1. FeNi2 [#65]: r2SCAN with spin-orbit coupling in second variation orbital magnetic moment of the most magnetic atom (r2SCAN) 0.044 μB
2. MgCrP [R-3m]: DFT (r2SCAN) highest magnetic moment on any atom 3.53 μB, spontaneous magnetization 0.00 T, energy change from FM to the most stable non-FM ordering -347 meV per magnetic atom
3. Fe2MoO6 [#60]: DFT (r2SCAN) calculated E_gap 1.62 eV
4. Ag3As2 [#12]: r2SCAN+rVV10 ρ 7.86 g/cm^3, energy relative to competing phases 144 meV/atom, energy of cohesion 2.98 eV per atom, total DOS at the Fermi energy 0.21 per eV per atom
5. SrHfSnS5 [#15]: DFT (r2SCAN) magnetization M 0.00 μ_B/atom
6. Sr2CaSi2O7 [P-421m], (110) surface: DFT (r2SCAN) surface energy σ 1.02 J/m²
7. Sc4As3 [I4/mmm], (001) surface: r2SCAN+rVV10 surface energy σ 0.98 J/m²
8. CaMgO2 [#129]: DFT (r2SCAN) E_form -3.01 eV per atom